First-principles data

RPBE//rev-vdW-DF2 predicts that SiH3CH3 adsorbed on Si-terminated NiSi2(111) precovered with 15.6 Ni per nm² (1.15 nm² cell) (remark: the same calculation in rev-vdW-DF2 missed its lab check on clean surfaces; it binds differently on the clean surface) has a change in adsorption energy from the clean surface (positive if weaker) of -1.00 eV.
r²SCAN+rVV10 gives the etch step (*Ge)(*Si)(*SiH)GeH + H(g) → (*Ge)(*Si)GeH2 + *SiH• (H• breaking the Ge-Si dimer bond, from the Ge side) on Si0.5Ge0.5(100)-(2×1), with one H on each dimer atom (at a site with one Ge that starts bonded to H at 1.54, Si at 2.40, Si at 2.46 and Ge at 2.44 Å, whose 2.46 Å bond breaks, 1.22 nm² cell) (remark: one random arrangement of the alloy) a length of the new Ge-H bond in the product of 1.54 Å.
DD-PBE0 on HSE06 geometries gives the Al_Si–Al_Si center in 4H-SiC (4H polytype, charge -1, spin 1/2, on the hexagonal site of Si and the hexagonal site of Si, about Cs symmetry, nucleus: Si with 4 C at 1.83 to 1.90 Å, 1.83 Å from the atom with the most spin, mean of 2 alike) a net spin on the atom (in its Voronoi cell) of 0.002 electrons.
r2SCAN gives TiAl (space group P4/mmm) (L10 structure, in shear on (001) along [110], other stresses relaxed) (remark: run without spin, though a magnetic state lies lower at the highest stress; past the first instability in r2SCAN) a lowest phonon frequency (over a small supercell's wavevectors without the translations, negative if imaginary, at 21% shear strain) of -1.74 THz.
r2SCAN predicts that cubic InP (space group F-43m, no. 216) (stretched along [100] with all other stress components relaxed to a constant 4 GPa hydrostatic pressure, stress and strain in excess of their hydrostatic values) (remark: past the first instability in r2SCAN) has a true tensile stress (at 25% tensile strain) of 20.2 GPa.
r²SCAN+rVV10 predicts that HCOOH adsorption on clean Ia-3 In2O3(111) (adsorbed without dissociation, 0.56/nm²) (remark: at best metastable, as a reacted form is lower in r2SCAN+rVV10; a bond of the surface opens) has a shortest bond from adsorbate O to surface In of 2.17 Å, a shortest bond from adsorbate C to surface O of 1.35 Å, a largest change in C-O bond length on adsorption of 0.233 Å, a largest change in O-H bond length on adsorption of -0.006 Å and a largest change in C-H bond length on adsorption of 0.002 Å.
binary-encounter-Bethe (BEB) theory on G0W0 levels//ωB97X-D3(BJ) predicts that gaseous BHCl2 (name: dichloroborane) (remark: not checked against measurements) has a total electron-impact ionization cross section at 200 eV of 6.45 Å², a total electron-impact ionization cross section at 500 eV of 3.69 Å² and a total electron-impact ionization cross section at 1000 eV of 2.21 Å².
PBEsol on r²SCAN+rVV10 geometries gives a short-circuited Pt(110)/ZrO2(100)/Pt(110) capacitor with a tetragonal (P42/nmc) film (8 cation planes thick, polar-phase lattice imposed, pseudocubic Miller indices, fourfold axis in the interface plane along the polar phase's long axis, fcc platinum strained to the film, atomically sharp single-domain model) (remark: not checked against measurements; the electrode is strained by up to 5.3%; an electrode reconstructed; an electrode reconstructed in the reference capacitor) an energy relative to the same capacitor with a polar film of 35 meV per formula unit and a part of the energy relative to the polar capacitor that comes from the two interfaces and the field of -0.01 J/m².